DFT results

MgZnO2 (space group C2/m), -1.5% biaxial strain in the (001) plane
functional: PET-MAD-S 1.6 (machine-learned potential)
total energy per atom referenced to zero strain: 4.988 meV per atom
⟨σ_∥⟩ (tension positive): -5.718 GPa

Co3Si (space group No. 194), +3% strain applied along the [0001] axis
functional: GGA-PBEsol
electronic density of states near the Fermi level (within about 0.2 eV): 1.165 states/eV per atom
total energy per atom referenced to zero strain: 12.07 meV per atom
uniaxial stress σ (positive in tension): 12.53 GPa

TiAg6Al5 (space group Cmmm), +1% biaxial strain in the (001) plane
functional: r²SCAN
electronic density of states near the Fermi level (within about 0.4 eV): 0.409 states/eV per atom
total energy per atom referenced to zero strain: 0.960 meV per atom
⟨σ_∥⟩ (tension positive): 0.829 GPa

LiAg2MoO3F3 (space group R3)
functional: r²SCAN
mean atomic volume: 13.1 Å³/atom